Calculated properties

crystal & case & method & remark & core-level Ta 4f binding-energy shift (relative to the same atom without the defect) [eV] \\
\hline
m-HfO$_{2}$(001) between two TaN(001) contacts & Ta atom (bonded to 5 N at 2.06 to 2.38 Å; 2.1 Å from the defect's centre; in the electrode's outer plane) at an O vacancy (1.9 Å into the monoclinic HfO2(001) from the electrode's outer plane) in a stack & r2SCAN ΔSCF & atoms' shifts narrowly missed their lab check; one small model of the interface; the stack has a lower, rebuilt form; atoms move off their sites & -0.29 \\